First-principles data

## PuNp<sub>3</sub>Rb<sub>4</sub>Se<sub>8</sub> in R-3m
r²SCAN+rVV10 shifted to the HSE06 gap results
refractive index at 589 nm (E ⊥ c): 2.66
c-axis refractive index at 589 nm: 2.32